Computed values

optB88-vdW predicts that 3R-NbS2 in R3m has a ΔEf of -1.24 eV per atom. As measured, NbS2 (phase not stated) has a formation enthalpy of -356 kJ/mol (298.15 K).